Computed values

compound & space group & system & functional & result \\
\hline
Sr$_{5}$Mo$_{3}$O$_{12}$ & P2$_{1}$/c & - & r²SCAN & max. atomic moment 0.54 Bohr magnetons; J$_{s}$ 0.00 T; magnitude of the spin polarisation P at the Fermi energy 0.00 % \\
MoAl$_{2}$ & P6$_{2}$22 & - & the learned potential PET-MAD, at its own relaxed structure and not DFT's & V$_{0}$ (MLIP-relaxed structure) 15.14 A^3/atom; MLIP formation energy (MLIP-relaxed structures) -0.228 eV per atom; ΔE$_{MLIP}$ vs. competing phases (all phases MLIP-relaxed) 124 meV atom⁻¹ \\
Ti5Ni8Ga3 & Pm-3m & - & GGA-PBEsol & volume 13 A^3/atom \\
Ca$_{3}$NbO$_{5}$ & P2$_{1}$/c & - & r²SCAN & magnetic moment 0.0 μ_B/atom \\
rock-salt SrSe & - & no spin & r²SCAN & modulus of rigidity 30 GPa; Young's modulus 73.5 GPa \\
MnFe$_{5}$B$_{3}$ & P-1 & - & r²SCAN & theoretical band gap 0.0 eV \\
Ti$_{6}$Mn$_{5}$Ir & Immm & - & r²SCAN & modulus of rigidity 71 GPa; Young's modulus 179 GPa \\
TiTeF$_{8}$ & Pbca & - & r2SCAN+rVV10 & E$_{f}$ -3.0 eV per atom \\
Ruddlesden–Popper Sr3Ti2O7 & I4/mmm & - & r²SCAN & incompressibility 154 GPa \\
CsEuYF$_{7}$ & Cm & - & r2SCAN+rVV10 & volume 18 A^3/atom \\
Cd$_{3}$SeS$_{2}$ (010) surface & Cmc2$_{1}$ & - & r2SCAN+rVV10 & surface energy γ 0.5 J m-2 \\
Ba$_{3}$RuP$_{3}$ & C2/m & - & r²SCAN & volume 31 A^3/atom \\